crystal & space group & system & experimental value & functional & remark & result \\
\hline
MgCdZnSe3 & Imm2 & Fe substituting for Zn, 1 in 5 & - & r²SCAN & - & lattice constant a 4.179 Å; lattice constant b 4.183 Å; lattice constant c 17.78 Å; mean distance from the doped site to its 4 nearest neighbours 2.488 Å; change in volume per atom 0.118 % \\
ordered InP0.5Sb0.5 & No. 8 & - & - & HSE & - & lattice constant a 14.55 Å; lattice constant b 4.396 Å; lattice constant c 7.627 Å; density 5.288 g/cm³; mean distance to the nearest neighbour 2.627 Å; β of the conventional cell 100.1 ° \\
Ni2Si & No. 189 & - & - & r²SCAN & - & lattice constant a 6.377 Å; lattice constant c 2.735 Å \\
Sc2S3 & Fddd & Ru substituting for Sc (site 2 of 2), 1 in 16 & - & r²SCAN & - & lattice constant a 7.364 Å; lattice constant b 10.34 Å; lattice constant c 22.08 Å; mean distance from the doped site to its 6 nearest neighbours 2.471 Å; change in volume per atom -1.617 % \\
BSF & No. 38 & Cl incorporated on the S sublattice, 1-in-8 replacement & - & r2SCAN+D3(BJ) & - & lattice constant a 2.975 Å; lattice constant b 6.356 Å; lattice constant c 5.398 Å; mean distance from the doped site to its 2 nearest neighbours 1.875 Å; change in volume per atom -1.395 % \\
chalcopyrite CdSiAs2 & No. 122 & Nb incorporated on the Cd sublattice, 1-in-10 replacement & - & HSE & - & lattice constant a 5.900 Å; lattice constant c 10.99 Å; mean distance from the doped site to its 4 nearest neighbours 2.556 Å; change in volume per atom -0.271 % \\
MgTi2O4 & R3m & - & - & r²SCAN & - & lattice constant a 5.872 Å; lattice constant c 15.12 Å \\
Ag2CdSnS4 & No. 31 & Li incorporated on the Ag sublattice, 1-in-8 replacement & - & r²SCAN & - & lattice constant a 8.045 Å; lattice constant b 7.190 Å; lattice constant c 6.746 Å; mean distance from the doped site to its 4 nearest neighbours 2.462 Å; change in volume per atom -0.827 % \\
Zr3Ge2 & No. 127 & Hf incorporated on the Zr sublattice (4-fold site), 1-in-18 replacement & - & r²SCAN & - & lattice constant a 7.208 Å; lattice constant c 3.745 Å; mean distance from the doped site to its 4 nearest neighbours 2.821 Å; change in volume per atom -0.210 % \\
Rh3Sn & No. 221 & - & - & r²SCAN & - & lattice constant a 3.923 Å; density 11.75 g/cm³; mean distance to the nearest neighbour 2.774 Å; shortest distance between two atoms 2.774 Å \\
NbWRuCo5 & No. 25 & - & - & r²SCAN & - & lattice constant a 3.619 Å; lattice constant b 3.651 Å; lattice constant c 7.253 Å \\
Ga2BN2P & No. 44 & - & - & HSE & - & lattice constant a 3.199 Å; lattice constant b 9.281 Å; lattice constant c 4.673 Å; density 5.009 g/cm³; mean distance to the nearest neighbour 1.784 Å; mean distance from P to its 2 nearest neighbours 1.986 Å \\
ZrSn3Se8 & No. 10 & Al incorporated on the Sn sublattice (site 1 of 2), 1-in-9 replacement & - & r2SCAN+D3(BJ) & - & lattice constant a 8.878 Å; lattice constant b 3.795 Å; lattice constant c 9.166 Å; mean distance from the doped site to its 6 nearest neighbours 2.598 Å; change in volume per atom -2.364 % \\
Cu2HgSnTe4 & No. 121 & - & a = 6.191, c = 12.263 Å (stannite, 300 K) & GGA-PBEsol & doubtful: the k-mesh, or the interpolation on it, may be too coarse & lattice constant a 6.241 Å; lattice constant c 12.16 Å \\
Pb3Sn3SSe5 & No. 156 & In incorporated on the Sn sublattice (site 2 of 3), 1-in-12 replacement & - & r²SCAN & - & lattice constant a 4.285 Å; lattice constant c 21.07 Å; mean distance from the doped site to its 6 nearest neighbours 3.065 Å; change in volume per atom -0.866 % \\
ordered W0.8Mo0.2 & No. 87 & - & - & r²SCAN & - & lattice constant a 7.078 Å; lattice constant c 3.165 Å \\
MnSe & R-3m & S substituting for Se (site 1 of 2), 1 in 12 & - & GGA-PBEsol & not the ground state & lattice constant a 3.699 Å; lattice constant c 26.19 Å; mean distance from the doped site to its 6 nearest neighbours 2.501 Å; change in volume per atom -1.896 % \\
Li2TiN2 & No. 164 & - & - & r²SCAN & - & lattice constant a 3.065 Å; lattice constant c 5.373 Å \\
WV2O6 & P42/mnm & Mo substituting for W, 1 in 4 & - & r²SCAN & - & lattice constant a 4.626 Å; lattice constant c 8.797 Å; mean distance from the doped site to its 6 nearest neighbours 1.990 Å; change in volume per atom -0.512 % \\
Mn2FeCoN4 & No. 82 & - & - & r²SCAN & - & lattice constant a 4.198 Å; lattice constant c 8.510 Å \\
Ga3N2P & P3m1 & - & - & r²SCAN & - & lattice constant a 3.396 Å; lattice constant c 8.449 Å \\
ScRhAu2 & P4/mmm & - & - & r²SCAN & - & lattice constant a 3.953 Å; lattice constant c 4.232 Å \\
Ti3CAsN & No. 164 & S incorporated on the N sublattice, 1-in-8 replacement & - & r²SCAN & - & lattice constant a 3.175 Å; lattice constant c 16.73 Å; mean distance from the doped site to its 6 nearest neighbours 2.342 Å; change in volume per atom 2.134 % \\
Li2PdI6 & - & Na incorporated on the Li sublattice in a sheet, 1-in-8 replacement & - & r²SCAN & - & lattice constant a 7.183 Å; height between the outermost atoms 3.246 Å; mean distance from the doped site to its 6 nearest neighbours 3.093 Å; change in area per atom 1.640 % \\
TaMo3ReS10 & No. 8 & - & - & r2SCAN+D3(BJ) & - & lattice constant a 12.45 Å; lattice constant b 3.192 Å; lattice constant c 14.22 Å; density 5.992 g/cm³; mean distance to the nearest neighbour 2.398 Å; β of the conventional cell 106.9 ° \\
TiRhCo4 & F-43m & - & - & r²SCAN & doubtful & lattice constant a 6.632 Å \\
ordered InP0.75As0.25 & No. 160 & - & - & HSE & - & lattice constant a 4.208 Å; lattice constant c 41.26 Å; density 4.937 g/cm³; mean distance to the nearest neighbour 2.565 Å; shortest distance between two atoms 2.555 Å \\
TiTaAl & - & (10-10) film, thickness ≈ 8 Å & - & GGA-PBEsol & - & lattice constant a 4.560 Å; lattice constant b 5.417 Å; mean distance to the nearest neighbour 2.615 Å; height between the outermost atoms 6.599 Å \\
Ti2TlC MAX phase & - & Si incorporated on the C sublattice, 1-in-8 replacement & - & r²SCAN & - & lattice constant a 3.211 Å; lattice constant c 14.18 Å; mean distance from the doped site to its 6 nearest neighbours 2.351 Å; change in volume per atom 3.433 % \\
Li8N2Te & No. 109 & As incorporated on the Te sublattice, 1-in-4 replacement & - & r²SCAN & - & lattice constant a 7.115 Å; lattice constant c 10.12 Å; mean distance from the doped site to its 12 nearest neighbours 2.853 Å; change in volume per atom -2.081 % \\
In7P5Sb2 & Cm & Fe substituting for In (site 6 of 7), 1 in 21 & - & r²SCAN & - & lattice constant a 7.379 Å; lattice constant b 4.262 Å; lattice constant c 24.89 Å; mean distance from the doped site to its 4 nearest neighbours 2.479 Å; change in volume per atom -1.766 % \\
Pb6SnS7 & No. 71 & As incorporated on the S sublattice (site 4 of 4), 1-in-14 replacement & - & r²SCAN & - & lattice constant a 4.188 Å; lattice constant b 5.919 Å; lattice constant c 29.72 Å; mean distance from the doped site to its 6 nearest neighbours 2.941 Å; change in volume per atom -0.225 % \\